Calculated properties

Formula  Symmetry  System  Functional  Remark  Result
tetragonal ordered Na0.5Li0.5TaO3  P4/mmm  -  DFT-r2SCAN  doubtful  reciprocal of the direction-averaged inverse hole effective mass 1.784 m_0
monoclinic ordered Mg0.25Cd0.5Zn0.25Te  Cm  -  DFT-PBE  -  reciprocal of the direction-averaged inverse hole effective mass 0.217 m_0; VRH shear modulus G 14.03 GPa; polycrystalline Young's modulus (Hill) 37.62 GPa; polycrystalline Poisson's ratio ν (Hill average) 0.341; longitudinal wave velocity of the polycrystalline aggregate 3.382 km/s
orthorhombic ordered Mg0.75Zn0.25Te0.875Se0.125  Imm2  (001) biaxial strain, ε = -1.5%  DFT (LDA)  -  reciprocal of the direction-averaged inverse hole effective mass 0.268 m_0
rhombohedral SnCO4  R-3m  -  DFT-r2SCAN  doubtful  reciprocal of the direction-averaged inverse hole effective mass 4.593 m_0